Computed values

wurtzite GaN with Sc on 50% of the cation sites, (0001) film at +3% biaxial strain, one quasi-random Ga24Sc24N48 cell, single domain by r2SCAN meta-GGA (remark: not checked against measurements) => piezoelectric coefficient e33 4.03 C/m², piezoelectric coefficient e31 -0.57 C/m², piezoelectric coefficient e15 -0.04 C/m², clamped-film piezoelectric coefficient e31,f -4.50 C/m²
wurtzite AlN with Zn on 8.33% of the cation sites and Hf on 8.33% of the cation sites, (0001) film at 0% biaxial strain, one quasi-random Al40Zn4Hf4N48 cell, single domain by r2SCAN meta-GGA (remark: not checked against measurements) => piezoelectric coefficient e33 1.70 C/m², piezoelectric coefficient e31 -0.64 C/m², piezoelectric coefficient e15 -0.29 C/m², clamped-film piezoelectric coefficient e31,f -1.24 C/m²
wurtzite AlN with 16.7% Lu on the cation sublattice, stress-free, one quasi-random Al40Lu8N48 cell, single domain by HSE06 hybrid DFT (remark: not checked against measurements) => piezoelectric coefficient e33 1.87 C/m², piezoelectric coefficient e31 -0.70 C/m², piezoelectric coefficient e15 -0.32 C/m², clamped-film piezoelectric coefficient e31,f -1.50 C/m²
wurtzite GaN with Be on 12.5% of the cation sites and compensating vacancies on 4.17% of the N sites, stress-free, one quasi-random Ga42Be6N46 cell, single domain by HSE06 hybrid DFT (remark: not checked against measurements) => piezoelectric coefficient e33 0.72 C/m², piezoelectric coefficient e31 -0.40 C/m², piezoelectric coefficient e15 -0.26 C/m², clamped-film piezoelectric coefficient e31,f -0.58 C/m²
wurtzite Al0.67Sc0.33N with 16.7% La on the cation sublattice, (0001) film at 0% biaxial strain, one quasi-random Al24Sc16La8N48 cell, single domain by r2SCAN meta-GGA (remark: not checked against measurements) => piezoelectric coefficient e33 2.02 C/m², piezoelectric coefficient e31 -0.70 C/m², piezoelectric coefficient e15 -0.48 C/m², clamped-film piezoelectric coefficient e31,f -1.85 C/m²
HfO2:Sm (Pca2₁, 6.25% cation-site substitution, 1.56% of O sites vacant for charge balance), stress-free, one quasi-random Hf30Sm2O63 cell, single domain, axis 1 the long one and 3 along the polarization as counted from fluorite by HSE06 hybrid DFT (remark: not checked against measurements) => piezoelectric coefficient e33 -1.32 C/m², piezoelectric coefficient e31 -1.76 C/m², piezoelectric coefficient e32 -1.42 C/m², piezoelectric coefficient e15 -0.31 C/m², piezoelectric coefficient e24 0.50 C/m²
wurtzite GaN with 20.8% B on the cation sublattice, stress-free, one quasi-random Ga38B10N48 cell, single domain by r2SCAN meta-GGA (remark: not checked against measurements; functionals disagree widely) => piezoelectric coefficient e33 0.10 C/m²
Y/Nb co-substituted Pca2₁ ZrO2 (Y on 12.5% of cation sites, Nb on 12.5% of cation sites), stress-free, one quasi-random Zr24Y4Nb4O64 cell, single domain, axis 1 the long one and 3 along the polarization as counted from fluorite by r2SCAN+rVV10 (remark: not checked against measurements) => piezoelectric coefficient e33 -2.07 C/m², piezoelectric coefficient e31 -2.34 C/m², piezoelectric coefficient e32 -2.22 C/m², piezoelectric coefficient e15 -0.33 C/m², piezoelectric coefficient e24 0.83 C/m²
wurtzite AlN with Ca on 12.5% of the cation sites and compensating vacancies on 4.17% of the N sites, stress-free, one quasi-random Al42Ca6N46 cell, single domain by HSE06 hybrid DFT (remark: not checked against measurements) => piezoelectric coefficient e33 1.68 C/m², piezoelectric coefficient e31 -0.62 C/m², piezoelectric coefficient e15 -0.42 C/m², clamped-film piezoelectric coefficient e31,f -1.24 C/m²
wurtzite AlN with Li on 12.5% of the cation sites and Hf on 25% of the cation sites, stress-free, one quasi-random Al30Hf12Li6N48 cell, single domain by HSE06 hybrid DFT (remark: not checked against measurements) => piezoelectric coefficient e33 3.29 C/m², piezoelectric coefficient e31 -0.72 C/m², piezoelectric coefficient e15 -0.17 C/m², clamped-film piezoelectric coefficient e31,f -3.25 C/m²
wurtzite ZnO with 8.33% Ca on the cation sublattice, (0001) film at +2% biaxial strain, one quasi-random Zn44Ca4O48 cell, single domain by DFT (PBEsol) (remark: not checked against measurements) => piezoelectric coefficient e33 1.75 C/m², piezoelectric coefficient e31 -0.47 C/m², piezoelectric coefficient e15 -0.38 C/m², clamped-film piezoelectric coefficient e31,f -1.62 C/m²
polar orthorhombic (Pca21) Hf0.5Zr0.5O2 with La on 12.5% of the cation sites and Nb on 12.5% of the cation sites, stress-free, one quasi-random Hf12Zr12La4Nb4O64 cell, single domain, axis 1 the long one and 3 along the polarization as counted from fluorite by r2SCAN+rVV10 (remark: not checked against measurements; linear only in small strains) => piezoelectric coefficient e33 -3.79 C/m², piezoelectric coefficient e31 -3.88 C/m², piezoelectric coefficient e32 -2.42 C/m², piezoelectric coefficient e15 -0.43 C/m², piezoelectric coefficient e24 0.82 C/m²